First-principles data

O8 P2 Rh1 Sr1 (space group C2/m) by r2SCAN → ΔH_f -2.26 eV atom⁻¹
Al1 Fe2 Si1 (space group Pm-3m) by r2SCAN → mean atomic spin moment of iron including its induced spin density 0.19 Bohr magnetons
As2 O8 Si1 Sr1 (space group C2/m) by r2SCAN → incompressibility 81 GPa
Au2 La1 Sr1 (space group Fm-3m) by r2SCAN → interband ε_2 at 0.5 eV 81, interband ε_2 at 0.75 eV 28, interband ε_2 at 1 eV 13, interband ε_2 at 1.25 eV 11, interband ε_2 at 1.5 eV 11, interband ε_2 at 2 eV 7.2
Ba2 Fe2 O13 Ti4 (space group C2/m) by r²SCAN+U → average volume of barium atoms by Bader partitioning 23.6 Å³, average volume of iron atoms by Bader partitioning 7.6 Å³, average volume of titanium atoms by Bader partitioning 7.0 Å³, average volume of oxygen atoms by Bader partitioning 13.6 Å³
Ba2 Mn4 O11 Tb2 (space group Ibam) by r²SCAN+U → number of 5p electrons per barium atom in filled states 5.9, centre of gravity of the occupied Ba 5p states with respect to the top of the valence band -11.42 eV, number of 5d electrons per terbium atom in filled states 1.2, centre of gravity of the occupied Tb 5d states with respect to the top of the valence band -3.65 eV, number of 3d electrons per manganese atom in filled states 4.9, centre of gravity of the occupied Mn 3d states with respect to the top of the valence band -3.82 eV
Cr1 Fe2 Mn1 (space group Immm) by r2SCAN → g(E_F) 0.39 per eV per atom
Ca3 Pt1 (space group Cmcm) by r²SCAN+rVV10 → plasma frequency 2.60 eV, RMS Fermi velocity 4.23 ×10⁵ m/s, ρ_0λ product 33.7 ×10⁻¹⁶ Ω m², smallest principal plasma frequency 2.07 eV, ω_p,max 3.18 eV, best-axis ρλ 25.5 ×10⁻¹⁶ Ω m²
Cr1 La1 O6 Te1 (space group P-31c) by r²SCAN+U → shear modulus G 59.6 GPa, E 158 GPa, Poisson ratio 0.32, crystallographic density D_x 5.70 g cm⁻³, bulk modulus 143 GPa, universal anisotropy 0.77
Ca2 Sn1 Zn5 (space group Cmcm) by r2SCAN → interband ε_2 at 0.5 eV 74, interband ε_2 at 0.75 eV 57, interband ε_2 at 1 eV 44, interband ε_2 at 1.25 eV 27, interband ε_2 at 1.5 eV 19, interband ε_2 at 2 eV 16
Al8 Mo1 Rh2 (space group Immm) by r2SCAN → interband ε_2 at 3 eV 18, interband ε_2 at 5 eV 16
B1 Ca2 N1 (space group C2/m) by r²SCAN+rVV10 → interband ε_2 at 0.5 eV 38, interband ε_2 at 0.75 eV 16, interband ε_2 at 1 eV 8.3, interband ε_2 at 1.25 eV 11, interband ε_2 at 1.5 eV 8.8, interband ε_2 at 2 eV 6.5
F4 Na1 Zn1 (space group P2_1/c) by r2SCAN → mean atoms-in-molecules (AIM) charge on Na 0.91 e, mean atoms-in-molecules (AIM) charge on Zn 1.75 e, mean atoms-in-molecules (AIM) charge on F -0.66 e
orthorhombic Zr7Ni10 (space group Cmce) by r2SCAN → σ_abs/V for a small spherical nanoparticle in water at λ = 400–700 nm 14 μm²/μm³, σ_abs/V for a small spherical nanoparticle in water at λ = 700–1350 nm 5.0 μm²/μm³
Ra1 S3 Sr2 (space group P-3m1) by r²SCAN+rVV10 → hull distance 25 meV atom⁻¹, cohesive energy 4.86 eV atom⁻¹, crystallographic density D_x 4.61 g cm⁻³, ΔH_f (incl. SOC) -2.398 eV atom⁻¹
La2ScSnC (space group P4/mmm) by r2SCAN → ΔH_f -0.62 eV atom⁻¹